Simulation summary

WC predicts that a (11-20)-oriented film of AlScY<sub>2</sub>O<sub>6</sub> (about 8 Å thick) has a calculated bandgap of 3.73 eV.
DFT (PBE) gives MgCd2Pb3O6 [Imm2] a calculated bandgap of 0.33 eV.